Simulation summary

Calculations on the reaction C6H6* → cyclo[CCHCHCHCHCH]* + H* on Ru/Si-terminated CsCl-type RuSi(110) with rev-vdW-DF2 (remark: this method missed its lab check; the barrier may be too low, as DFT didn't follow the whole path) yield a transition-state energy relative to the adsorbed reactant of 1.12 eV and an apparent activation barrier, referenced to the gas-phase reactant of 0.38 eV.
Calculations on the reaction Al(Me-amd)(CH3)2* → Al(CH3)2* + Me-amd* on Ru(0001) (Me-amd: N,N'-dimethylacetamidinate) with optB88-vdW//rev-vdW-DF2 (remark: the same calculation in rev-vdW-DF2 missed its lab check; a bond is so stretched that an adsorbate may be little more than its pieces) yield a transition-state energy relative to the adsorbed reactant of 0.29 eV.
With rev-vdW-DF2, we obtain for the dissociation of adsorbed Al(CH3)2BrCl into adsorbed Al(CH3)2Br and Cl on the Al/Sc-terminated Al3Sc(111) surface (remark: this method missed its lab check) a transition-state energy relative to the adsorbed reactant of 0.16 eV.
With optB88-vdW//rev-vdW-DF2, we obtain for the reaction CH2CC* → CHCC* + H* on Al/Co-terminated CoAl(110) (remark: the same calculation in rev-vdW-DF2 missed its lab check) a transition-state energy relative to the adsorbed reactant of 0.95 eV.
With r2SCAN+rVV10//rev-vdW-DF2, we obtain for the splitting of an adsorbed C2H4 molecule into 2 CH2 adspecies on Mo(111) (remark: the same calculation in rev-vdW-DF2 missed its lab check) a transition-state energy relative to the adsorbed reactant of 0.99 eV and an apparent activation barrier, referenced to the gas-phase reactant of -0.80 eV.
Calculations on the dissociation step *CHCHCHCHCCHC → *CHCHCCHC + *C2H2 on the (111) facet of Rh with r2SCAN+rVV10//rev-vdW-DF2 (remark: the same calculation in rev-vdW-DF2 missed its lab check; the slab's lower magnetic state isn't used) yield a transition-state energy relative to the adsorbed reactant of 1.17 eV.
With optB88-vdW//rev-vdW-DF2, we obtain for the reaction Ir(cyclo[CH2CHCHCHCHCH])(EtCp)* → Ir(EtCp)* + cyclo[CH2CHCHCHCHCH]* on Ir(211) (remark: the same calculation in rev-vdW-DF2 missed its lab check; close to its periodic image, so may depend on the cell's size; an earlier saddle may be higher) a transition-state energy relative to the adsorbed reactant of 0.07 eV.
Calculations on the dissociation of adsorbed CH3CHCH3 into adsorbed CH3CCH3 and H on the N/Ti-terminated TiN(100) surface with optB88-vdW//rev-vdW-DF2 (remark: the same calculation in rev-vdW-DF2 missed its lab check) yield a transition-state energy relative to the adsorbed reactant of 1.75 eV.
Calculations on the reaction Al(CH3)3F* → Al(CH3)2F* + CH3* on Al-terminated γ-TiAl(110) with rev-vdW-DF2 (remark: this method missed its lab check) yield a transition-state energy relative to the adsorbed reactant of 0.15 eV.
With rev-vdW-DF2, we obtain for the reaction cyclo[CH2CH2CH2CH2CH2]* → cyclo[CH2CH2CH2CH2CH]* + H* on Si-terminated hexagonal MoSi2(10-11) (remark: this method missed its lab check; the barrier may be too low, as DFT didn't follow the whole path) a transition-state energy relative to the adsorbed reactant of 1.40 eV and an apparent activation barrier, referenced to the gas-phase reactant of 0.96 eV.
Calculations on the reaction cyclo[CH(SiH2)CHCHCHCH]* → cyclo[CH(SiH)CHCHCHCH]* + H* on Sc/Si-terminated ScSi(010) (axes c < a < b) with r2SCAN+rVV10//rev-vdW-DF2 (remark: the same calculation in rev-vdW-DF2 missed its lab check; the program warned about an electronic state) yield a transition-state energy relative to the adsorbed reactant of 0.72 eV.
With RPBE//rev-vdW-DF2, we obtain for the reaction CH3NH* → CH2NH* + H* on Ni(111) a transition-state energy relative to the adsorbed reactant of 0.90 eV.
With rev-vdW-DF2, we obtain for C2H2(ads) → 2 CH(ads) on NiSi2(111) with Si termination (remark: this method missed its lab check; a much lower path may exist) a transition-state energy relative to the adsorbed reactant of 2.08 eV and an apparent activation barrier, referenced to the gas-phase reactant of 0.17 eV.
Calculations on the dissociation step *CHCN → *CH + *CN on the (110) facet of W with rev-vdW-DF2 (remark: this method missed its lab check) yield a transition-state energy relative to the adsorbed reactant of 0.35 eV.
With RPBE//rev-vdW-DF2, we obtain for the reaction SiF2CH3* → CH3* + SiF2* on Si-terminated Mo3Si(110) a transition-state energy relative to the adsorbed reactant of 0.79 eV.
With r2SCAN+rVV10//rev-vdW-DF2, we obtain for AlHI2(a) → AlI2(a) + H(a) on the Al-terminated (110) face of Al3Ti (remark: the same calculation in rev-vdW-DF2 missed its lab check) a transition-state energy relative to the adsorbed reactant of 0.44 eV and an apparent activation barrier, referenced to the gas-phase reactant of -2.05 eV.